Computed values

r2SCAN predicts that SnIn2Se (I-42d) has a lattice parameter along the a axis of 6.379 Å, a lattice parameter c of 13.03 Å, a ρ of 5.354 g/cm³, a mean nearest-neighbour distance of 2.778 Å and an average distance d_avg from Se to the 4 nearest atoms of 2.774 Å.
SG4 gives RhVNb2 (P4/mmm) (+3% (001) biaxial strain) a DOS within ~0.2 eV of EF of 0.931 states/eV per atom, a mean magnitude of the group velocity on the Fermi surface of 3.005 10⁵ m/s, a strain energy Es of 25.79 meV atom⁻¹ and a mean in-plane normal stress in the tension-positive convention of 8.820 GPa.